r²SCAN+rVV10 predicts that Rh5 cluster on Ir(111) (energetically best mounded or standing shape) has a shortest Rh-Rh bond length in the cluster of 2.54 angstrom, a shortest bond length to surface Ir of 2.50 angstrom, a Q_Bader of the cluster of 0.34 e, a total Hirshfeld spin moment of the cluster of 4.1 μ_B and an energy to detach the cluster from the support with its shape held frozen (positive if bound) of 12.06 eV.
LAK ΔSCF on r²SCAN geometries gives an O atom (neighbours Zn at 1.93 Å (which has 4 O), Zn at 1.97 Å (3 O), In at 2.18 Å (5 O), In at 2.34 Å (5 O); 2.77 Å from the defect) at an O vacancy (charge 0; the missing O was bonded to 2 In and 1 Zn; nearest metals Zn at 1.7 Å, In at 1.7 Å, In at 2.1 Å, In at 3.2 Å and In at 3.4 Å) in amorphous In-Zn oxide (In:Zn = 1:1) (remark: not checked against measurements; a learned potential made the glass) a ΔBE(O 1s) relative to the O mean in the defect-free film of 0.19 eV.
HISS gives V_O–2H complex near the interface of a-Al₂O₃ on a-InGaZnO₄ (depth in a-Al₂O₃ = 1.2 Å, relative to interface 1) (remark: one site in one model; one charge is only metastable; the passivant doesn't stay bonded at the defect; includes a wider rearrangement of the stack; its depth differs with its charge; the same calculation in HSE06 missed its lab check) a trap energy E_T − E_V for the +2/0 transition, with respect to the a-InGaZnO₄ valence band of 4.37 eV.
r²SCAN+rVV10 gives the reaction O-H* + Ru(tmm)(CO)3 → O-Ru(CO)3(tmm·H)* (Ru(tmm)(CO)3 = tricarbonyl(trimethylenemethane)ruthenium) at a full inhibitor layer of butanethiol (bound by BuSH + OH* → C4H9S* + H2O; 2.7 per nm²) on a-TiO₂ with an OH site density of 4.1 sites/nm² (1.46 nm² supercell) (remark: a surface atom is drawn up, over an unknown barrier; an unconfirmed saddle; one patch of a glass that a learned potential made) a reacting H···C separation at the transition state of 1.91 angstrom, a reacting Ru···O separation at the transition state of 2.65 angstrom, a reacting O···H separation at the transition state of 0.99 angstrom and a reacting Ru···C separation at the transition state of 3.11 angstrom.
transition-state theory on r²SCAN+rVV10 predicts that HfCl4 adsorbed on a full inhibitor layer of pivalic acid (bound by tBuCOOH → C5H9O2* + ½ H2; 3.4 per nm²), less one molecule per cell, on bare Cu(111) (1.48 nm² cell) (remark: not checked against measurements; the inhibitors move aside, over an unknown barrier; with estimated vibrations) has an Arrhenius E_a for molecular desorption at 250 °C of 2.27 eV, a log10(A_des / s⁻¹) for molecular desorption at 250 °C of 16.8, a log10 k_des (k_des in s⁻¹) for desorption of the intact molecule at 150 °C of -10.2, a log10 k_des (k_des in s⁻¹) for desorption of the intact molecule at 250 °C of -5.0 and a log10 k_des (k_des in s⁻¹) for desorption of the intact molecule at 350 °C of -1.5.
r²SCAN-D4//PBE0-D3(BJ) predicts that the gas-phase reaction Ti(NMe2)3(iPr-amd) → Ti(NMe2)3 + iPr-amd (iPr-amd: N,N'-diisopropylacetamidinato) (remark: not checked against measurements) has a bond strength as the dissociation enthalpy at T = 298 K of 371.9 kJ mol⁻¹.
PBEsol ΔSCF on r²SCAN geometries gives the complex formed by a Zr substitutional on Hf and an interstitial H atom (Zr_Hf–Hᵢ) in baddeleyite-type hafnium oxide (charge +1, atom: Zr with 7 O at 2.04 to 2.30 Å, part of the defect) (remark: such values missed their lab check, which had only other elements) a Zr 3d BE shift referenced to the zirconium-on-hafnium defect with charge 0 of 0.31 eV.
HSE06 on r²SCAN geometries predicts that an O atom (bonded to 2 In and 1 Ga; 3.59 Å from the defect) at interstitial H (charge -1; as H on metal; nearest metals In at 1.8 Å, In at 2.2 Å, In at 2.5 Å, In at 3.0 Å and In at 3.1 Å) in a-InGaO (In:Ga = 3:1) (remark: such values missed their lab check; a learned potential made the glass; usually not the lowest form at this charge) has a NQCC C_Q for ¹⁷O of 6.02 MHz.
r²SCAN with half a core hole gives an O atom (neighbours Ga at 1.87 Å (which has 4 O), In at 2.04 Å (4 O), In at 2.20 Å (4 O); 2.53 Å from the defect) at an O vacancy (charge 0; the missing O was bonded to 3 In; nearest metals In at 1.8 Å, In at 2.0 Å, In at 2.0 Å, Ga at 3.2 Å and In at 3.6 Å) in a-InGaO (In:Ga = 1:1) (broadened by 1 eV, energy scale aligned to the experimental peak of ZnO) (remark: not checked against measurements; a learned potential made the glass) a cross section at the 1st of 3 maxima in the O K-edge NEXAFS spectrum of 0.84 Mb, an O K-edge XAS peak cross-section (peak 2 of 3) of 0.94 Mb and an O K-edge XANES peak cross-section (peak 3 of 3) of 0.65 Mb.
r²SCAN+rVV10 predicts that anatase TiO2 with 2 Ga for Ti and 2 Ta for Ti in 8 formula units (lowest arrangement found, stress-free, space group C2/m) (remark: not checked against measurements) has a lattice constant along the shortest axis of 3.778 angstrom, a length of the intermediate cell axis of 3.797 angstrom, a longest unit-cell edge of 9.773 angstrom, a V/Z of 35.04 Å³ and a greatest distance of any atom from its ideal site of 0.08 angstrom.
r²SCAN gives polar orthorhombic (Pca21) HfO2 with Al on 6.25% of the cation sites and compensating vacancies on 1.56% of the O sites ((111) film at -2% biaxial strain, one quasi-random Hf30Al2O63 cell) (remark: not checked against measurements; the polar phase is strongly distorted) an average clamped static dielectric constant of 25.3, a low-frequency dielectric constant along the growth direction at constant strain of 24.3, a ⟨ε_∞⟩ of 4.59, a static dielectric tensor component ε_11 at fixed strain, with 1 along the long axis a of 18.5, an ε_22(0), electronic plus ionic, at fixed strain of 28.2 and a static k value along the polar c axis at fixed strain of 29.1.
r²SCAN+rVV10 gives one Ar atom in glassy SiO₂ (transition-state structure in the ring of 9 Si and 9 O forming one cell's limiting constriction, whose centre lies 2.57 Å from the nearest atom of the undistorted network, shortest contact 2.78 Å from guest Ar to host O) (remark: a learned potential made the glass) a highest harmonic frequency of the guest (host atoms fixed) of 180 1/cm and a harmonic wavenumber ν̃ of the 2nd highest guest mode in a rigid glass matrix of 70 1/cm.
transition-state theory on r²SCAN+rVV10 gives the reaction [C6H4N3]* + MoO2Cl2 → Cl* + [C6H4N3]MoO2Cl at a full inhibitor layer of benzotriazole (bound by benzotriazole + NH2* → C6H4N3* + NH3; 3.4 per nm²) on amorphous Si₃N₄ with 4.3×10¹⁴ cm⁻² NH₂ and 4.3×10¹⁴ cm⁻² NH (lateral cell area 1.16 nm², under 10 Pa of gas) (remark: not checked against measurements; an unconfirmed saddle; its edge-sharing tetrahedra may be unusually reactive; one patch of a glass that a learned potential made; the slab has a lower form; with estimated vibrations) a log10 of the net turnover frequency in s⁻¹ at 250 °C, neglecting competing reactions of -7.9, a log10 of the net turnover frequency in s⁻¹ at 400 °C, neglecting competing reactions of -6.3 and a log10 of the net turnover frequency in s⁻¹ at 550 °C, neglecting competing reactions of -5.2.
harmonic transition-state theory on RPBE//rev-vdW-DF2 gives CH₃CH(CH₃)OH(ads) → CH₃CH(CH₂)OH(ads) + H(ads) on the Rh(111) surface a log10(k_1/s⁻¹), forward step, T = 200 °C of 3.8, a log10(k_1/s⁻¹), forward step, T = 300 °C of 5.2, a log10(k_1/s⁻¹), forward step, T = 400 °C of 6.3, a lg(k_rev/s⁻¹) at 300 °C, site-normalised, unit coverages of 7.5 and a log10 of the reactive sticking probability at 300 °C of -12.2.
HSE06 on r²SCAN geometries predicts that an O atom (bonded to 1 In, 1 Ga and 2 Zn; 2.95 Å from the defect) at an O vacancy holding two H (charge 0; as two H on metals; the missing O was bonded to 1 In and 2 Ga; nearest metals Ga at 2.0 Å, Ga at 2.0 Å, In at 2.4 Å, Zn at 2.9 Å and Zn at 3.0 Å) in non-crystalline InGaZnO₄ (remark: such values missed their lab check; a learned potential made the glass) has a NQCC C_Q for ¹⁷O of -2.52 MHz.
ωB97M-V//ωB97X-D3(BJ) predicts that the GeF₂Br⁺ + F + 2e⁻ channel in electron ionization of gaseous GeF₃Br (remark: not checked against measurements) has a thermodynamic threshold energy at 0 K of 14.30 eV.
r²SCAN+rVV10 predicts that the reaction [C6H6N]* + HfCl4 → Cl* + [C6H6N]HfCl3* at a full inhibitor layer of aniline (bound by aniline + OH* → C6H6N* + H2O; 3.6 per nm²), less one molecule per cell, on wurtzite CoO(0001) with 5.7 bridging OH per nm² (a model of cobalt's native oxide) (1.40 nm² cell) (remark: not checked against measurements) has a reaction energy to the adsorbed products, relative to the separated reactants of -2.14 eV and a reaction energy between isolated reactants and isolated products of -0.24 eV.
DLPNO-CCSD(T)/CBS//B3LYP-D4 plus ωB97M-V/SMD solvation with no outer waters gives the aqueous-phase addition reaction [TiO(OH)₄]²⁻ + C₂H₅NO₂ → [TiO(C₂H₄NO₂)(OH)₃(H₂O)]²⁻ (ligand, in any protonation state: glycinate) (remark: not checked against measurements, and ωB97M-V/SMD's mean absolute error on binding constants is 8.1 log units) a log_10 K (25 °C) of 2.3.
r²SCAN on r²SCAN+rVV10 geometries predicts that the reaction B-C + NH3 → B-NH2 + H-C of one molecule with one B-C bond in amorphous SiBCN with 8 at.% H (Si₂₈B₂₄N₅₄C₈H₁₀ model) (at one 1.64 Å bond picked for a low transition state and for a low product, with the attacked B bonded to 1 N and 2 C, and the leaving C to 2 B and 2 Si at angles of 91°, 117° and 121° to the bond) (remark: barely checked against measurements; the glass is a bond-switching model; this glass's gap and easiest reactions may be those of defects; probably about 0.2 eV too low, to judge by coupled cluster on molecules) has a transition state energy E_TS (referenced to the free gas and pristine glass) of 0.05 eV and an activation energy relative to the molecule's lowest-energy state next to the bond of 1.08 eV.
ωB97M-V without VV10//ωB97X-D3(BJ) predicts that gaseous (CH2SiCl2)2 (name: 1,1,3,3-tetrachloro-1,3-disilacyclobutane) has a permanent dipole moment (PDM) of 0.04 D and a mean static electronic polarizability ⟨α⟩ of 18.3 Å³.
r²SCAN+rVV10//rev-vdW-DF2 gives Mo(PF₃)₂* → Mo(PF₃)* + PF₃* on Si-terminated tetragonal MoSi₂(112) (remark: the same calculation in rev-vdW-DF2 missed its lab check) an activation barrier relative to the adsorbed reactant of 1.60 eV.
rev-vdW-DF2 gives the dissociation of adsorbed CH₂C(O)CHC(CH₂)O into adsorbed CH₂CCHC(CH₂)O and O on Ni/Si-terminated NiSi(010) (b < a < c setting) a breaking C-O bond distance at the TS of 1.96 angstrom, a TS imaginary mode frequency with a frozen slab (absolute value) of 389 1/cm, a transition-state net Bader charge of the adsorbate of -2.72 e and a ZPVE correction to the forward barrier height of -0.12 eV.
harmonic transition-state theory on optB88-vdW//rev-vdW-DF2 gives the reaction CH3C(O)CCHC(CCH)CH(CH)CH2* → CH3C(O)CCHC(CCH)CH(C)CH2* + H* on Ru(10-15) (remark: the same calculation in rev-vdW-DF2 missed its lab check on barriers) a log10(k_1/s⁻¹), forward step, T = 200 °C of 10.1, a log10(k_1/s⁻¹), forward step, T = 300 °C of 10.7, a log10(k_1/s⁻¹), forward step, T = 400 °C of 11.1 and a lg(k_rev/s⁻¹) at 300 °C, site-normalised, unit coverages of 9.3.
detailed balance with unit sticking on r²SCAN+rVV10//rev-vdW-DF2 predicts that single-atom I adsorbate on the mixed Si+Ti termination of Ti₅Si₃(0001) (remark: the same calculation in rev-vdW-DF2 missed its lab check on binding energies; run without spin, with rev-vdW-DF2's change with spin added; the program warned about an electronic state) has a log10 of the desorption rate constant in s⁻¹ at 200 °C of -30.0, a log10 of the desorption rate constant in s⁻¹ at 300 °C of -22.3 and a log10 of the desorption rate constant in s⁻¹ at 400 °C of -16.9.